Computed values

CaY2Se2S2 in P2/m by r2SCAN and r2SCAN+rVV10 -> static ε_r 12.9
Ba₃LaInO₆ in R3̄c by DFT-r2SCAN -> static ε_r 19.9